First-principles data

* Gd-substituted wurtzite GaN (8.33% cation-site substitution), (0001) film at -1% biaxial strain, one quasi-random Ga44Gd4N48 cell, lowest unconstrained path found for polarization reversal in 48 formula units: r²SCAN (remark: not checked against measurements) switching barrier 96.0 meV per formula unit
* layered Ruddlesden-Popper perovskite Sr$_{3}$Hf$_{2}$O$_{7}$, (001) film at -2% biaxial strain, space group C2/c, the ideal Ruddlesden-Popper cell's axes a ≤ b, single domain at 0 K and fixed strain: r2SCAN+rVV10 with PBEsol's Born charges and ε∞ (remark: not checked against measurements) lowest principal static permittivity 16.4, middle principal static permittivity 27.0, highest principal static permittivity 32.2